Calculated properties

211 MAX phase AlNb<sub>2</sub>C, (10-11) surface orientation, [-12-10] transport direction, no grain boundaries, purely diffuse surface scattering | r2SCAN + a Boltzmann size-effect model (remark: not checked against measurements; its bulk resistivity comes from a calculation that missed its lab check) | square-wire resistivity at 295 K (5 nm wide) 25.7 μΩ cm | square-wire resistivity at 295 K (10 nm wide) 18.8 μΩ cm | square-wire resistivity at 295 K (20 nm wide) 15.3 μΩ cm
Nb [Im-3m], (111) top surface, current in that plane and perpendicular to [10-1], single crystal with fully diffuse surfaces | r2SCAN + a Boltzmann size-effect model (remark: not checked against measurements; the phonons aren't converged) | square-wire resistivity at 295 K (5 nm wide) 27.1 μΩ cm | square-wire resistivity at 295 K (10 nm wide) 23.2 μΩ cm | square-wire resistivity at 295 K (20 nm wide) 21.3 μΩ cm
L21 AlZrCu<sub>2</sub>, orientation-averaged, single crystal, diffuse surface scattering (p = 0) | r2SCAN + a Boltzmann size-effect model (remark: not checked against measurements; its bulk resistivity comes from a calculation that missed its lab check) | square-wire resistivity at 295 K (5 nm wide) 41.3 μΩ cm | square-wire resistivity at 295 K (10 nm wide) 28.6 μΩ cm | square-wire resistivity at 295 K (20 nm wide) 22.4 μΩ cm | square-wire resistivity at 295 K (50 nm wide) 18.9 μΩ cm
PdY [Cmcm, orthorhombic], orientation-averaged, single crystal, diffuse surface scattering (p = 0) | r2SCAN + a Boltzmann size-effect model (remark: not checked against measurements; its bulk resistivity comes from a calculation that missed its lab check) | square-wire resistivity at 295 K (5 nm wide) 48.7 μΩ cm | square-wire resistivity at 295 K (10 nm wide) 32.8 μΩ cm | square-wire resistivity at 295 K (20 nm wide) 24.8 μΩ cm | square-wire resistivity at 295 K (50 nm wide) 20.3 μΩ cm
PdCd [P4/mmm], (111) top surface, current in that plane and perpendicular to [1-10], single crystal with fully diffuse surfaces | r2SCAN + a Boltzmann size-effect model (remark: not checked against measurements; its bulk resistivity comes from a calculation that missed its lab check) | square-wire resistivity at 295 K (5 nm wide) 15.2 μΩ cm | square-wire resistivity at 295 K (10 nm wide) 9.46 μΩ cm | square-wire resistivity at 295 K (20 nm wide) 6.30 μΩ cm
D019 Ir<sub>3</sub>Mo, orientation-averaged, single crystal, diffuse surface scattering (p = 0) | r2SCAN + a Boltzmann size-effect model (remark: not checked against measurements; its bulk resistivity comes from a calculation that missed its lab check) | square-wire resistivity at 295 K (5 nm wide) 33.7 μΩ cm | square-wire resistivity at 295 K (10 nm wide) 24.1 μΩ cm | square-wire resistivity at 295 K (20 nm wide) 19.2 μΩ cm | square-wire resistivity at 295 K (50 nm wide) 16.4 μΩ cm
C54 TiGe<sub>2</sub> [Fddd, orthorhombic], orientation-averaged, single crystal, fully diffuse surfaces, a < b < c | RPBE + a Boltzmann size-effect model (remark: not checked against measurements; its bulk resistivity comes from a calculation that missed its lab check) | square-wire resistivity at 295 K (5 nm wide) 45.3 μΩ cm | square-wire resistivity at 295 K (10 nm wide) 30.5 μΩ cm | square-wire resistivity at 295 K (20 nm wide) 22.9 μΩ cm | square-wire resistivity at 295 K (50 nm wide) 18.6 μΩ cm
L10 PtZn [P4/mmm], averaged over orientations, single crystal with fully diffuse surfaces | r2SCAN + SOC + a Boltzmann size-effect model (remark: not checked against measurements; its bulk resistivity comes from a calculation that missed its lab check) | square-wire resistivity at 295 K (5 nm wide) 26.0 μΩ cm | square-wire resistivity at 295 K (10 nm wide) 15.0 μΩ cm | square-wire resistivity at 295 K (20 nm wide) 9.32 μΩ cm | square-wire resistivity at 295 K (50 nm wide) 5.84 μΩ cm
Au<sub>2</sub>YSi<sub>2</sub> [I4/mmm, tetragonal], orientation-averaged, single crystal, diffuse surface scattering (p = 0) | PBEsol + a Boltzmann size-effect model (remark: not checked against measurements; its bulk resistivity comes from a calculation that missed its lab check) | square-wire resistivity at 295 K (5 nm wide) 49.2 μΩ cm | square-wire resistivity at 295 K (10 nm wide) 32.7 μΩ cm | square-wire resistivity at 295 K (20 nm wide) 24.4 μΩ cm | square-wire resistivity at 295 K (50 nm wide) 19.5 μΩ cm
GaAuLi<sub>2</sub> [F-43m, cubic], orientation-averaged, single crystal, diffuse surface scattering (p = 0) | r2SCAN + SOC + a Boltzmann size-effect model (remark: not checked against measurements; its bulk resistivity comes from a calculation that missed its lab check) | square-wire resistivity at 295 K (5 nm wide) 26.6 μΩ cm | square-wire resistivity at 295 K (10 nm wide) 17.6 μΩ cm | square-wire resistivity at 295 K (20 nm wide) 13.1 μΩ cm | square-wire resistivity at 295 K (50 nm wide) 10.5 μΩ cm
V<sub>2</sub>B<sub>3</sub> [Cmcm, orthorhombic], (100) surface orientation, [001] transport direction, no grain boundaries, purely diffuse surface scattering | r2SCAN + a Boltzmann size-effect model (remark: not checked against measurements; its bulk resistivity comes from a calculation that missed its lab check) | square-wire resistivity at 295 K (5 nm wide) 25.8 μΩ cm | square-wire resistivity at 295 K (10 nm wide) 18.0 μΩ cm | square-wire resistivity at 295 K (20 nm wide) 14.0 μΩ cm
Pd<sub>2</sub>LaSi<sub>2</sub> [I4/mmm, tetragonal], (111) surface orientation, [1-10] transport direction, no grain boundaries, purely diffuse surface scattering | r2SCAN + a Boltzmann size-effect model (remark: not checked against measurements; its bulk resistivity comes from a calculation that missed its lab check) | square-wire resistivity at 295 K (5 nm wide) 54.9 μΩ cm | square-wire resistivity at 295 K (10 nm wide) 40.4 μΩ cm | square-wire resistivity at 295 K (20 nm wide) 32.6 μΩ cm